Calculated properties

Crystal; Method; Remark; Activation energy from the adsorbed reactant [eV]
dissociation of adsorbed Mo(cyclo[CCHCHCHCH])(CO)2(NO) into Mo(CO)2(NO)* and cyclo[CCHCHCHCH]* on Mo(110); rev-vdW-DF2; "this method missed its lab check; a ligand is bound by another atom than usual; the barrier may be far too high, as the path may not begin at the reactant's lowest pose; DFT didn't follow the whole path"; 2.87